With PBE0-D3(BJ)//ωB97X-D3(BJ), we obtain for the gas-phase dissociation PH2(NHtBu) → PH(NHtBu) + H (remark: not checked against measurements) a ΔE_diss(0 K) of 3.04 eV.
With PBE0-D3(BJ)//ωB97X-D3(BJ), we obtain for the gas-phase dissociation Ir(C5Me5)(cod) → Ir(C5Me5) + cod (cod: 1,5-cyclooctadiene) (remark: not checked against measurements; a ground state's spin is unsure) a ΔE_diss(0 K) of 5.28 eV.
Calculations on the gas-phase dissociation SiMeCl3 → SiMeCl2 + Cl with CCSD(T)//ωB97X-D3(BJ) (remark: not checked against measurements) yield a ΔE_diss(0 K) of 4.80 eV.
Calculations on the gas-phase dissociation Ge(CH2tBu)Cl3 → GeCl3 + CH2tBu with ωB97M-V//ωB97X-D3(BJ) (remark: not checked against measurements) yield a ΔE_diss(0 K) of 3.29 eV.
With r2SCAN-D4//ωB97X-D3(BJ), we obtain for the gas-phase dissociation POCl3 → POCl2 + Cl (remark: not checked against measurements) a ΔE_diss(0 K) of 3.56 eV.
With PBE0-D3(BJ)//ωB97X-D3(BJ), we obtain for MnI(CO)3 → Mn(CO)3 + I (gas phase) (remark: not checked against measurements; the double hybrid and the other functionals disagree; a ground state's spin is unsure) a ΔE_diss(0 K) of 2.72 eV.
Calculations on the gas-phase dissociation AlH2(OH) → AlH(OH) + H with r2SCAN-D4//ωB97X-D3(BJ) (remark: not checked against measurements) yield a ΔE_diss(0 K) of 3.40 eV.
Calculations on the gas-phase dissociation MoO2Cl2(OH2) → MoO2Cl(OH2) + Cl with PBE0-D3(BJ)//ωB97X-D3(BJ) (remark: not checked against measurements) yield a ΔE_diss(0 K) of 3.53 eV.